Simulation summary

BaMg3TiN4 (space group Cm); r2SCAN; ΔEf -1.20 eV per atom
hexagonal KSnSb (space group P63mc); HSE06; ΔEf -0.38 eV per atom
orthorhombic NaHgIn (space group Pnma); r2SCAN; ΔEf -0.26 eV per atom
rhombohedral InSiS3 (space group R-3); r2SCAN; ΔEf -0.73 eV per atom
Pt2AuZn (space group P4/mmm); r2SCAN; ΔEf -0.30 eV per atom
orthorhombic CaNb2O4 (space group Pbcm); r2SCAN; ΔEf -2.93 eV per atom
tetragonal AgPN2 (space group I-42d); r²SCAN+rVV10; ΔEf -0.23 eV per atom
tetragonal ordered Cd0.75Zn0.25Te (space group I-42m); B3LYP; ΔEf -0.66 eV per atom
tetragonal Sc2Ni2Sn (space group P4/mbm); PBEsol; ΔEf -0.64 eV per atom
PbMgF4 (space group Cmc21); PBE0; ΔEf -3.04 eV per atom
cubic ZrOS (space group P213); r²SCANh; ΔEf -2.84 eV per atom
brookite TiO2; r²SCANh; ΔEf -3.36 eV per atom; vs expt.: formation enthalpy = -941.8 kJ/mol (brookite, 298 K)
cubic GdIn3 (space group Pm-3m); r2SCAN; ΔEf -0.53 eV per atom
monoclinic RaY2F8 (space group C2/m); r2SCAN; ΔEf -4.42 eV per atom
tetragonal Li2MgTiO4 (space group I-4m2); r2SCAN; ΔEf -2.87 eV per atom
trigonal Cu2MnSe4 (space group P-3m1); r2SCAN; ΔEf -0.42 eV per atom